Simulation summary

Task: estimate the HSE result for cubic Al₃P₃N₈ in P4₃32.
Answer: calculated band gap 4.59 eV